Calculated properties

Mg2In2S5 (P-3m1, No. 164) / a fit to the RPA's screening (on r2SCAN's bands) / screening wave vector: 1.24 Å⁻¹